Computed values

When the elementary step CCHNC* + * → CHC* + CN* on Ni(111) is calculated with optB88-vdW//rev-vdW-DF2 (remark: not checked against measurements), the reaction energy E_rxn, non-interacting separate adsorbates is 0.02 eV.
We ran optB88-vdW//rev-vdW-DF2 on NCCN/Ru(10-15) (remark: the same calculation in rev-vdW-DF2 missed its lab check) and found that its formation energy w.r.t. NH3(g) + CH4(g) + H2(g) is 3.50 eV.